DFT results

At the vdW-DF2 level, O3 adsorbed on TiN(111), with a full layer of O in the places of the next N (coverage 1.08 per nm², intact) (remark: an idealized termination; at best metastable, as a reacted form is lower in r2SCAN+rVV10; a bond of the surface opens) shows a shortest O-Ti bond length between adsorbate and surface of 1.92 angstrom.